Simulation summary

## CrFe3 in R-3m
GGA-PBE results
remark: not the ground state
volumetric mass density: 8.334 g/cm³
mean NN distance: 2.486 angstrom
length of lattice vector a: 2.486 angstrom
unit-cell parameter c: 24.52 angstrom
⟨d⟩ from the Fe site to its 12 NNs: 2.492 angstrom

## VScO2Se2 in P-6m2, #187
PBE+D3(BJ) results
volumetric mass density: 5.385 g/cm³
mean NN distance: 2.364 angstrom
length of lattice vector a: 2.919 angstrom
unit-cell parameter c: 11.95 angstrom
⟨d⟩ from the Sc site to its 12 NNs: 2.813 angstrom